Calculated properties

PBEsol run on trigonal InGaNSb in P3m1 finished: energy of formation = 0.12 eV per atom